Compound  Space group  Method  Shear modulus of elasticity [GPa]  E [GPa]
BiZr2O2  I4/mmm  DFT (r2SCAN)  72  185
orthorhombic P2 Ru2 Th1  Pnma, #62  DFT (r2SCAN)  117  293
orthorhombic C1 Mn3  Pnma, #62  DFT (r2SCAN)  87  209
monoclinic Cd1 Er4 S7  Cm, #8  r²SCAN+rVV10  40  103